First-principles data

detailed balance with unit sticking on optB88-vdW//rev-vdW-DF2 gives the TiF<sub>3</sub> adsorbate on the N/Ti-terminated TiN(100) facet (remark: the same calculation in rev-vdW-DF2 missed its lab check on binding energies) a log10 of the thermal desorption rate constant k<sub>des</sub> in s⁻¹ at 200 °C of -10.9, a log10 of the thermal desorption rate constant k<sub>des</sub> in s⁻¹ at 300 °C of -5.9 and a log10 of the thermal desorption rate constant k<sub>des</sub> in s⁻¹ at 400 °C of -2.4.

PBEsol on r²SCAN+rVV10 geometries predicts that a nonpolar o-phase (Pbcn) ZrO<sub>2</sub> (010) film with 6 layers of metal ions and vacuum on both sides (bare slab, Miller indices for a 5.0 × 5.6 × 5.2 Å cell) (remark: not checked against measurements) has an energy of the parent bulk crystal relative to the bulk monoclinic (P21/c) phase of 159.5 meV per cation.

transition-state theory on optB88-vdW//r²SCAN+rVV10 predicts that the reaction C3H7O* + H* → iPrOH at a full inhibitor layer of isopropanol (bound by iPrOH + OH* → C3H7O* + H2O; 5.0 per nm²) on non-crystalline HfO<sub>2</sub> with 6.7 surface OH groups per square nanometer (lateral cell area: 1.19 nm²) (remark: r2SCAN+rVV10 missed its lab check on layers' densities and losses; one patch of a glass that a learned potential made; the loss may only thin the layer) has a log10 of the net turnover frequency in s⁻¹ at 150 °C, neglecting competing reactions of 5.5, a log10 of the net turnover frequency in s⁻¹ at 250 °C, neglecting competing reactions of 7.9, a log10 of the net turnover frequency in s⁻¹ at 350 °C, neglecting competing reactions of 9.4 and a log10 of the net turnover frequency in s⁻¹ at 450 °C, neglecting competing reactions of 10.2.

HSE gives substitutional Li (Li<sub>C</sub>) in carbon in Fd-3m (minimum-energy configuration at every charge state) (remark: the spin is unsure) a lowest principal value of the defect elastic dipole, q = +1, Fermi energy at the valence-band maximum (expansion positive) of 3.5 eV, a second-largest principal value of the elastic dipole tensor P<sub>ij</sub> at q = +1 with the Fermi level at the valence band edge (positive sign for expansion) of 22.4 eV and a maximum eigenvalue of the elastic dipole tensor P<sub>ij</sub> for q = +1 and E<sub>F</sub> = E<sub>VBM</sub> (positive = expansive) of 22.4 eV.

GGA-PBEsol predicts that polar orthorhombic (Pca21) Hf0.5Zr0.5O2 with Y on 12.5% of the cation sites and Ta on 12.5% of the cation sites (stress-free, one quasi-random Hf12Zr12Y4Ta4O64 cell, uniform polarization reversal with the polar and spacer layers swapping roles) (remark: the same calculation in r2SCAN+rVV10 missed its lab check; another path to the same state is lower; real films switch at far lower fields) has an intrinsic coercive field for forward switching, from the steepest slope of the energy path of 12.4 MV/cm and an E<sub>c</sub>,int from the path's maximum slope, backward direction of 13.3 MV/cm.

harmonic transition-state theory on optB88-vdW//rev-vdW-DF2 predicts that the reaction Al(Me-amd)(C2H5)2* → Al(Me-amd)(C2H5)* + C2H5* on Al-terminated θ-CuAl2(001) (Me-amd: N,N'-dimethylacetamidinate) (remark: the same calculation in rev-vdW-DF2 missed its lab check on barriers; the saddle has no imaginary mode on a rigid slab) has a decadic logarithm of the forward rate coefficient in s⁻¹ at 200 °C of 4.5, a decadic logarithm of the forward rate coefficient in s⁻¹ at 300 °C of 5.7, a decadic logarithm of the forward rate coefficient in s⁻¹ at 400 °C of 6.5, a log10 of the reverse rate constant in s⁻¹ at 300 °C, per site at unit coverages of 3.4 and a base-10 logarithm of the reactive sticking coefficient at 300 °C of -0.1.

r²SCAN predicts that an O atom (bonded to 4 In at 2.09 to 2.31 Å) in amorphous oxide of In and Ga in the atomic ratio 1:1 (pristine, quenched model 3) (remark: such values missed their lab check; a learned potential made the glass; the sign means little, as η is near 1) has a ¹⁷O quadrupole coupling C_Q (eQV_zz/h) of 3.07 MHz and an asymmetry η<sub>Q</sub> of the quadrupole coupling tensor of 0.93.

optB88-vdW gives octafluorocyclobutane adsorbed on bare C54-TiSi2(001) (adsorbed as the whole molecule, 0.64 per square nanometre) (remark: not checked against measurements; the thin slab distorts; the surface is metastable, as it has a lower form; at best metastable, as a reacted form is lower in r2SCAN+rVV10) an E<sub>ad</sub> (negative values indicate attraction to the surface) of -0.49 eV.